First-principles data

| Formula | Space group | Functional | Result |
|---|---|---|---|
| rhombohedral Mg2Ti3C2O3 | R-3m | r2SCAN | D_calc 4.47 g/cc; E_hull (compound itself excluded from the hull) 14 meV per atom; E_coh 6.29 eV/atom; DOS(EF) 0.19 per eV per atom |
| cubic Rh3Ga7 | Im-3m | r2SCAN | D_calc 8.00 g/cc; E_hull (compound itself excluded from the hull) 90 meV per atom; E_coh 4.06 eV/atom; DOS(EF) 0.43 per eV per atom |
| tetragonal SrPt2AuB | P4mm | r2SCAN | D_calc 13.31 g/cc; E_hull (compound itself excluded from the hull) 70 meV per atom; E_coh 5.19 eV/atom; DOS(EF) 0.12 per eV per atom |
| monoclinic CuAgAsP3 | P2_1/c | r2SCAN+rVV10 | D_calc 5.27 g/cc; E_coh 3.57 eV/atom |